Simulation summary

single oxygen vacancy flanked by 2 N that substitute for 2 O, near the interface of amorphous SiO₂ on amorphous InGaZnO₄, at a depth of 0.8 Å in amorphous InGaZnO₄ from interface 1 by r2SCAN (remark: one site in one model; involves a charge at which two N have bonded as N2 or its anion; includes a wider rearrangement of the stack; an unsure charge correction; its depth differs with its charge; the same calculation in HSE06 missed its lab check) -> Et − Ev (+6/0), a-InGaZnO₄ 1.10 eV, Et − Ev (+5/0), a-InGaZnO₄ 1.12 eV